{"compound": "adsorbed RuHF4 on Al/Ru-terminated RuAl(110)", "method": "rev-vdW-DF2", "shortest Ru-Ru bond length at the adsorbate/surface interface [angstrom]": 2.46, "shortest Ru–Al bond length between adsorbate and surface [angstrom]": 2.81, "shortest F–Al bond length between adsorbate and surface [angstrom]": 1.83, "shortest F–Ru bond length between adsorbate and surface [angstrom]": 2.13, "shortest H–Ru bond length between adsorbate and surface [angstrom]": 1.82, "longest ruthenium-fluorine bond length in the adsorbate [angstrom]": 2.08}